Within r²SCAN+D3, matlockite-type BiOBr (remark: without LO-TO splitting) is found to have a top zone-centre optical mode of 474 cm-1.